Calculated properties

crystal, symmetry, system, functional, remark, "Seebeck coefficient (1e+18 cm⁻³ doping, 300 K) [μV/K]", "Seebeck coefficient (1e+19 cm⁻³ doping, 300 K) [μV/K]", "Seebeck coefficient (1e+20 cm⁻³ doping, 300 K) [μV/K]", "Seebeck coefficient (1e+21 cm⁻³ doping, 300 K) [μV/K]"
Mo3Zn2O8, P63mc, conduction electrons, r2SCAN+U + spin-orbit coupling, "The electrons are so heavy that they may hop rather than move in bands, which the calculation assumes", -809, -610, -412, -212
Ti3O3N2, Cmcm, electrons, HSE06 + spin-orbit coupling, -, -561, -364, -183, -66